compound; symmetry; theory; net moment [μB per atom]
Mn₂Co₃As; P3̄m1; DFT-r2SCAN; 1.7
Sc₂Si₃S; Cmcm; DFT-r2SCAN; 0.0
TlBO₂; P1̄; DFT-r2SCAN; 0.0
ZrS; P4/nmm; r2SCAN+rVV10; 0.0